formula, case, theory, remark, segregation energy (from the interior of WSi2) [eV]
WSi2(110)/Si(111) junction with Pt replacing W at the interface, 1.95×10¹⁴ per cm², hybrid DFT (HSE06), another sort of site lies lower; the contact is strongly strained; a lone dopant may differ; an idealized interface; the same calculation in r2SCAN failed its lab check, -1.88